{"formula": "bare Cu2O(111)", "case": "C atom (in C6H16NSi; bonded to H, N and 2 C; one of 2 alike) of reacted SiH3(NiPr2) (split into C6H16NSi (on Cu and O) and H (on Cu)), coverage 0.81 per nm²", "xc": "r2SCAN on r2SCAN+rVV10 geometries", "remark": "another termination may be more stable; the surface is metastable, as it has a lower form; includes a rearrangement of the slab; other products may be lower", "Q_Bader of C (ground state) [e]": 0.32, "range (max − min) of C 1s shifts over like atoms in the initial-state approximation [eV]": 0.08}
{"formula": "clean NiSi(010) surface (indexed in Pnma with b as the shortest axis)", "case": "C atom (bonded to 3 H and N) of intact adsorbed MeNH2, 0.89 nm⁻² coverage", "xc": "r2SCAN on r2SCAN+rVV10 geometries", "remark": "the thin slab distorts; the surface is metastable, as it has a lower form", "Q_Bader of C (ground state) [e]": 0.23, "atoms-in-molecules (AIM) charge on C with the core vacancy present and its charge counted [e]": -0.83, "Bader electrons gained by the adsorbate upon core-hole creation (overestimates the charge transfer)": 0.41}
{"formula": "amorphous Ta2O5 with 4.7 OH per nm²", "case": "C atom (in C7H12HfNO; bonded to 3 H and N; one of 2 alike) of the adsorbed product of the step O-Hf(C5H5)(NMe2)2* + H2O → O-Hf(C5H5)(NMe2)(OH)* + HNMe2 (earlier: HfCp(NMe2)3 binds at O-H and loses NMe2 as HNMe2), coverage 0.79 per nm²", "xc": "r2SCAN on r2SCAN+rVV10 geometries", "remark": "one small patch, and a learned potential made the glass; the surface is metastable, as it has a lower form; the product may have lower forms", "Q_Bader of C (ground state) [e]": 0.33, "atoms-in-molecules (AIM) charge on C with the core vacancy present and its charge counted [e]": -0.79, "Bader electrons gained by the adsorbate upon core-hole creation (overestimates the charge transfer)": 0.14, "range (max − min) of C 1s shifts over like atoms in the initial-state approximation [eV]": 0.17}
{"formula": "bare (110) face of InP", "case": "C atom (bonded to H and 2 C; one of 3 alike) of intact adsorbed pyridine, 0.68 nm⁻² coverage", "xc": "r2SCAN on r2SCAN+rVV10 geometries", "remark": "less sure, as electrons probably drifted into a level that the hole pulls down", "atoms-in-molecules (AIM) charge on C with the core vacancy present and its charge counted [e]": -1.25, "Bader electrons gained by the adsorbate upon core-hole creation (overestimates the charge transfer)": 0.30}
{"formula": "pristine Ru(0001)", "case": "C atom (bonded to H, 2 C and Ru; one of 5 alike) of intact adsorbed RuCp2, 0.99 nm⁻² coverage", "xc": "r2SCAN on r2SCAN+rVV10 geometries", "remark": "partly dissociated, with a bond stretched by over 18%; a charge-transfer final state, so the main line may lie higher", "atoms-in-molecules (AIM) charge on C with the core vacancy present and its charge counted [e]": -1.25, "Bader electrons gained by the adsorbate upon core-hole creation (overestimates the charge transfer)": 0.88}
{"formula": "pristine Ir(111)", "case": "C atom (bonded to H and 2 C) of intact adsorbed HfCp(NMe2)3, 0.98 nm⁻² coverage", "xc": "r2SCAN on r2SCAN+rVV10 geometries", "remark": "partly dissociated, with a bond stretched by over 18%", "Q_Bader of C (ground state) [e]": -0.09, "atoms-in-molecules (AIM) charge on C with the core vacancy present and its charge counted [e]": -1.26, "Bader electrons gained by the adsorbate upon core-hole creation (overestimates the charge transfer)": 0.87}
{"formula": "α-cristobalite SiO2(101) with 4.9 single silanols per nm²", "case": "C atom (in C6H16HfN2O; bonded to 3 H and N; one of 2 alike) of the adsorbed product of the step O-Hf(NEtMe)3* + O → O-HfO(NEtMe)2* + NEtMe (earlier: Hf(NEtMe)4 binds at O-H and loses NEtMe as HNEtMe), coverage 0.61 per nm²", "xc": "r2SCAN on r2SCAN+rVV10 geometries", "remark": "the product may have lower forms", "Q_Bader of C (ground state) [e]": 0.41, "atoms-in-molecules (AIM) charge on C with the core vacancy present and its charge counted [e]": -0.76, "Bader electrons gained by the adsorbate upon core-hole creation (overestimates the charge transfer)": 0.09, "range (max − min) of C 1s shifts over like atoms in the initial-state approximation [eV]": 0.27}
{"formula": "TiB2", "sg": "P6/mmm", "case": "C migration by the interstitial mechanism, at the highest saddle for diffusion within the (001) plane, C next to 2 B and 3 Ti", "xc": "r²SCAN", "q_Bader(C) [e]": -1.82, "QTAIM atomic basin volume of C [Å^3]": 8.9}
{"formula": "fluorinated hexagonal (wurtzite) ZnO(10-10) with a surface F density of 11.9 nm⁻²", "case": "C atom (bonded to O and 2 C; one of 2 alike) of intact adsorbed hexafluoroacetylacetone (enol), 0.75 nm⁻² coverage", "xc": "r2SCAN on r2SCAN+rVV10 geometries", "remark": "the surface is metastable, as it has a lower form; at best metastable, as a reacted form is lower; a bond of the surface opens; less sure, as electrons probably drifted into a level that the hole pulls down", "atoms-in-molecules (AIM) charge on C with the core vacancy present and its charge counted [e]": -0.26, "Bader electrons gained by the adsorbate upon core-hole creation (overestimates the charge transfer)": 0.34}
{"formula": "fluorinated bixbyite In2O3(111), with 3.4 bridging F per nm²", "case": "C atom (in C5HF6O2; bonded to O and 2 C; one of 2 alike) of reacted hexafluoroacetylacetone (enol) (split into C5HF6O2 (on In) and H (on O)), coverage 0.56 per nm²", "xc": "r2SCAN on r2SCAN+rVV10 geometries", "remark": "other products may be lower; less sure, as electrons probably drifted into a level that the hole pulls down", "atoms-in-molecules (AIM) charge on C with the core vacancy present and its charge counted [e]": -0.31, "Bader electrons gained by the adsorbate upon core-hole creation (overestimates the charge transfer)": 0.25}
{"formula": "bare (100) face of TiN", "case": "C atom (in C3H7O; bonded to 3 H and C; one of 2 alike) of the adsorbed product of the step Ti(OiPr)4 → Ti(OiPr)3* + OiPr*, 0.86 nm⁻² coverage", "xc": "r2SCAN on r2SCAN+rVV10 geometries", "remark": "not fully relaxed in its magnetic state; the product may have lower forms; a charge-transfer final state, so the main line may lie higher", "atoms-in-molecules (AIM) charge on C with the core vacancy present and its charge counted [e]": -1.15, "Bader electrons gained by the adsorbate upon core-hole creation (overestimates the charge transfer)": 0.80}
{"formula": "clean monoclinic HfO2(-111) surface", "case": "C atom (bonded to H and 3 F) of intact adsorbed CHF3, 0.76 nm⁻² coverage", "xc": "r2SCAN on r2SCAN+rVV10 geometries", "remark": "less sure, as electrons probably drifted into a level that the hole pulls down", "atoms-in-molecules (AIM) charge on C with the core vacancy present and its charge counted [e]": 0.85, "Bader electrons gained by the adsorbate upon core-hole creation (overestimates the charge transfer)": 0.16}